Calculated properties

Calculations on the transition state for diffusion of N into the Si-terminated tetragonal WSi2(112) surface (the most weakly bound atom of an adsorbed layer of 9.7 N atoms/nm² (8 per cell), with the others left on the surface, between its most stable site on the surface and that up to 2.15 Å deep) with rev-vdW-DF2 (remark: the layer reconstructs the surface, and other reconstructions may be lower; the highest saddle may be that of a move along the surface) yield a Δz of N from the topmost clean-surface atoms (positive outward) of -0.30 Å, a distance between N and the closest Si atom of 1.74 Å, a shortest distance from this nitrogen atom to another nitrogen atom of the layer of 2.75 Å and a Bader charge of the nitrogen atom of -1.65 e.